Simulation summary

Calculations on wurtzite gallium(III) arsenide (P63mc) with r2SCAN yield a calculated minimum direct band gap of 0.97 eV. Measurements on GaAs (cubic, F-43m) find a band gap of 1.4 eV (298 K).